Simulation summary

With DFT (r2SCAN), we obtain for the (100) surface of SnB4O7 (Pmn21) (ending in B over 2 O and, on the other side, ending in SnO over B) a mean specific surface energy of 0.66 J/m2, an offset of the empty surface band minimum below the bulk CBM of 0.86 eV and an average isotropic surface stress (positive = tensile) of 0.4 N/m.

Calculations on the (10-11) surface of Y10NiAl3 (P63/mmc) (ending in 2 Y over 2 Y and 3 Y and, on the other side, ending in Y over 2 Al) with DFT (r2SCAN) yield a mean specific surface energy of 1.17 J/m2 and an average isotropic surface stress (positive = tensile) of 1.0 N/m.

With DFT (r2SCAN), we obtain for the (110) surface of MnPt5 (C2/m) (ending in half a plane of Pt over Mn and, on the other side, ending in half a plane of Pt over Pt, Pt, Pt and Pt) a mean specific surface energy of 2.01 J/m2 and an average isotropic surface stress (positive = tensile) of 2.2 N/m.

With DFT (r2SCAN), we obtain for the (01-12) surface of rhombohedral Ag2Sr3 (R-3, No. 148) (top layer Ag, then Sr and, on the other side, top layer Sr, then SrAg) a mean specific surface energy of 0.53 J/m2 and an average isotropic surface stress (positive = tensile) of 0.3 N/m.

Calculations on the (10-11) surface of BaGe7P12 (R-3) (ending in Ba over Ge and, on the other side, ending in Ge over P) with DFT (r2SCAN) yield a mean specific surface energy of 0.58 J/m2 and an average isotropic surface stress (positive = tensile) of 0.3 N/m.

Calculations on the (100) surface of orthorhombic BaInP (Pnma, No. 62) (top layer In, then In and, on the other side, top layer Ba, then P) with r2SCAN+rVV10 yield a mean specific surface energy of 0.78 J/m2 and an average isotropic surface stress (positive = tensile) of 0.9 N/m.

With DFT (r2SCAN), we obtain for the (011) surface of orthorhombic CaPd2SrZn (Imm2, No. 44) (top layer Pd, then Sr and, on the other side, top layer Zn, then Pd and Ca) a mean specific surface energy of 0.87 J/m2 and an average isotropic surface stress (positive = tensile) of 0.7 N/m.

With r2SCAN+rVV10, we obtain for the (101) surface of tetragonal Ba8H2OSb4 (I4/mmm, No. 139) (top layer BaO, then Ba and, on the other side, top layer Ba, then Sb, Ba and H) a mean specific surface energy of 0.63 J/m2 and an average isotropic surface stress (positive = tensile) of 0.2 N/m.

Calculations on the (11-23) surface of Ti2S3 (R-3) (ending in Ti over 3 S and, on the other side, ending in 3 S over 3 Ti) with DFT (r2SCAN) yield a mean specific surface energy of 0.60 J/m2 and an average isotropic surface stress (positive = tensile) of 0.3 N/m.

Calculations on the (001) surface of tetragonal Al3Pt4SnSr2 (P-4m2, No. 115) (top layer Al, then 2 Pt and, on the other side, top layer Sr, then Pt) with DFT (r2SCAN) yield a mean specific surface energy of 1.12 J/m2 and an average isotropic surface stress (positive = tensile) of 0.3 N/m.

With DFT (r2SCAN), we obtain for the (0001) surface of hexagonal SiTa2V3 (P63/mmc, No. 194) (top layer 3 V, then Ta and, on the other side, top layer Ta, then Si) a mean specific surface energy of 2.91 J/m2 and an average isotropic surface stress (positive = tensile) of 2.8 N/m.

Calculations on the (110) surface of A15 vanadium-gallium (Pm-3n, No. 223) (top layer a half-occupied layer of V, then V and, on the other side, top layer a half-occupied layer of V, then 2 Ga) with DFT (r2SCAN) yield a mean specific surface energy of 2.46 J/m2 and an average isotropic surface stress (positive = tensile) of 1.5 N/m.

Calculations on the (010) surface of orthorhombic Ru5Si3 (Pbam, No. 55) (top layer Ru, then Si and, on the other side, top layer RuSi, then Ru) with DFT (r2SCAN) yield a mean specific surface energy of 2.37 J/m2 and an average isotropic surface stress (positive = tensile) of 2.6 N/m.

Calculations on the (0001) surface of W3MoSe8 (P-6m2) (ending in Se over W, Se, Se and Mo and, on the other side, ending in Se over W, Se, Se, W, Se, Se and Mo) with r2SCAN+rVV10 yield a mean specific surface energy of 0.20 J/m2, a cleavage energy E_cl of 24.7 meV Å⁻² and an average isotropic surface stress (positive = tensile) of 0.0 N/m.

With DFT (r2SCAN), we obtain for the (001) surface of tetragonal Mg5Zn (P4/mmm, No. 123) (top layer Mg, then Zn and, on the other side, top layer Mg, then Mg, Mg, Mg and Zn) a mean specific surface energy of 0.76 J/m2 and an average isotropic surface stress (positive = tensile) of 0.7 N/m.

With DFT (r2SCAN), we obtain for the (010) surface of orthorhombic BaF22Sb2Xe5 (Fmmm, No. 69) (top layer F, then 4 F and, on the other side, top layer 2 F, then 2 F) a mean specific surface energy of 0.16 J/m2, a position of filled surface states above the valence band edge of 0.81 eV and an average isotropic surface stress (positive = tensile) of 0.1 N/m.